With BEEF-vdW (Quantum ESPRESSO), we obtain for chemisorbed oxygen on Ag(111) with +3% lattice strain an oxygen adsorption energy (θ = 1/4 ML) of -0.314 eV, an oxygen adsorption energy for the coverage step from 1/4 to 1/2 ML of 0.538 eV, a work-function change Δφ at 1/4 monolayer of 1.2 eV and a ν(O–surface) at 1/4 ML coverage of 314 cm-1.
With r2SCAN (VASP, relaxed), we obtain for a-Co0.50Si0.50/Si interface model 3 with P_Si in plane 4 (site 1, 4 Si in the first shell) a ΔE_seg (bulk reference) of -0.63 eV, a shift in the Schottky barrier for electrons of -0.912 eV and a dopant-induced volume change of -1.71 Å³.
With PET-MAD (a learned potential), we obtain for a (10-14) grain boundary in Ru with C for its roomy atom and S for its tight atom an energy of segregation per defect of -0.211 eV, a grain-boundary energy γGB of 1.30 J/m^2 and a GB excess volume of 1.34 Å.
With PET-MAD (a learned potential, unrelaxed), we obtain for S_Si in the film at the a-Ti0.50Si0.50/Si interface (sample 14, site 8, neighbors: 9 Ti, 1 Si) a ΔE_seg (bulk reference) of -1.57 eV.
With a tunnelling model on HSE06+SOC, we obtain for the As-for-Ge substitution on the amorphous side of the Ti0.33(Si,Ge)0.67/Si0.5Ge0.5 junction (sample 2, site 5, local environment: 5 Ti, 1 Ge, 1 Si) a log₁₀ of contact resistivity ρc in Ω-cm² of -8.47.
With PET-OMATPES (a learned potential, grain ang: 16, relaxed ang: 12), we obtain for the Co Σ7(123) grain boundary (structure II) interstitially co-doped with P at position 1 and B at positions 2 and 3 an energy of segregation per defect of -1.64 eV, a grain-boundary energy γGB of -1.88 J/m^2 and a GB excess volume of 0.810 Å.
With PET-MAD (a learned potential), we obtain for the Ru (10-12) GB with C_i (site 3) + V_Ru (tight site) an energy of segregation per defect of -0.849 eV, a grain-boundary energy γGB of 1.26 J/m^2 and a GB excess volume of 0.782 Å.
Calculations on a Σ11(113) grain boundary in Cu with C in hole 1 and C for its tight atom, in a 4-fold cell with PET-MAD (a learned potential) yield an energy of segregation per defect of 0.0891 eV, a grain-boundary energy γGB of 0.411 J/m^2 and a GB excess volume of 0.509 Å.
Calculations on the SiH2 insertion step at the H3C–SnH3 bond with HSE06 (Psi4) yield an E(TS) − E(separated reactants) for insertion of 4.56 kJ mol⁻¹, an energy of reaction of -272.75 kJ mol⁻¹ and a singlet–triplet gap of the inserting species of 65.48 kJ mol⁻¹.
With r2SCAN (VASP, relaxed), we obtain for a-Co0.50Si0.50/Si interface model 2 with As_Si in plane 4 (site 2, 4 Si in the first shell) a ΔE_seg (bulk reference) of -0.634 eV, a shift in the Schottky barrier for electrons of -0.842 eV and a dopant-induced volume change of 2.50 Å³.
Calculations on sample 3 of an amorphous Ti0.33Si0.67 contact to Si with C inserted in a void within the film (site 2, without neighbours) with r2SCAN (VASP, relaxed) yield a ΔE_seg (bulk reference) of -0.691 eV, a shift in the Schottky barrier for electrons of -0.0494 eV and a dopant-induced volume change of 1.92 Å³.
With PET-MAD (a learned potential), we obtain for Ir hopping along Si⁰-Si²⁺-O at a Si(001)/SiO2 interface, model A (entry 10: Si-Si 2.37 Å, Si-O-Si 138°) a formation energy with respect to the atom in crystalline silicon of 0.672 eV and an activation barrier Ea for the diffusion jump of 2.94 eV.
With DFT-r2SCAN, we obtain for a Σ13(320) grain boundary in Cu with S in hole 1 and S for its roomy atom an energy of segregation per defect of -1.10 eV and a GB excess volume of 1.84 Å.
Calculations on CF2 leaving (H3C)(H3SiO)2Si-CF3 with CCSD(T) at the basis limit yield an Ea of 1.492 eV and a reaction energy of 0.527 eV.
Calculations on Rh Σ7(123) GB + H_i (site 1) + S_i (site 3) + H_Rh (loose site) + P_Rh (tight site) with r2SCAN (our DFT code, on a learned potential's structure, coarse mesh) yield an energy of segregation per defect of -0.914 eV and a grain-boundary energy γGB of -0.809 J/m^2.
With LDA (CP2K, unrelaxed, minimal basis), we obtain for the Ru(20-21) GB with S_Ru at the compressed site an area-specific resistance (ASR) of 0.4383 fΩ m².
Calculations on Si0.5Ge0.5 contacted by amorphous Ti0.50(Si,Ge)0.50 (sample 4) with P in place of Ge at site 4 of plane 3 (neighboring atoms: 3 Ge, 1 Si) with r2SCAN (VASP, relaxed, force limit: 0.01) yield a ΔE_seg (bulk reference) of -0.323 eV, a shift in the Schottky barrier for electrons of -0.381 eV and a dopant-induced volume change of -0.227 Å³.
Calculations on atomic oxygen on the Zr(0001) surface following a 1 L O2 exposure at 400 K with r2SCAN (VASP) yield a chemisorption energy of the last oxygen atoms added of -6.31 eV and an average O adsorption energy of -6.31 eV.
Calculations on the Ge atom migrating along Si(0)–Si(II)–O in Si(001)–SiO2 interface model A (entry 3, 2.40 Å Si–Si bond, 126° Si–O–Si angle) strained by +0.6% with r2SCAN (CP2K, relaxed) yield a hop reaction energy (EFS − EIS) of 0.0122 eV and an activation barrier Ea for the diffusion jump of 0.668 eV.
With r2SCAN (our DFT code, four layers), we obtain for chemisorbed oxygen on Pt(111) with +5% lattice strain an oxygen adsorption energy (θ = 1/4 ML) of -1.67 eV, an oxygen adsorption energy for the coverage step from 1/4 to 1/2 ML of -1.28 eV, a differential O chemisorption energy (1/2 → 1 ML) of -0.262 eV and a work-function change Δφ at 1/4 monolayer of 0.13 eV.
Calculations on a Σ3 (110) twist grain boundary in Mo with C at interstitial site 1 and S at interstitial site 3 with PET-MAD (a learned potential) yield an energy of segregation per defect of -0.897 eV and a GB excess volume of 0.708 Å.
With r2SCAN (VASP, relaxed), we obtain for B making the Si(0)-Si(+3)-O diffusion jump at the (110)-oriented Si/SiO2 boundary subjected to -1.2% strain (structural model A, entry no. 34: 2.42 Å Si-Si bond, 143° Si-O-Si angle) a hop reaction energy (EFS − EIS) of 0.237 eV and an activation barrier Ea for the diffusion jump of 1.85 eV.
With r2SCAN (VASP, relaxed, spin orbit: False), we obtain for a-Pt0.50Si0.50/Si interface model 3 with In_Si in plane 4 (site 1, 4 Si in the first shell) a ΔE_seg (bulk reference) of -0.0786 eV, a shift in the Schottky barrier for electrons of 0.171 eV and a dopant-induced volume change of 6.39 Å³.
With PET-MAD (a learned potential, unrelaxed), we obtain for Sb for Ge in plane 4 (site 3, with 1 Ge and 3 Si as neighbours) at a contact of amorphous Ti0.50(Si,Ge)0.50 on Si0.5Ge0.5, sample 2 a ΔE_seg (bulk reference) of 0.0458 eV.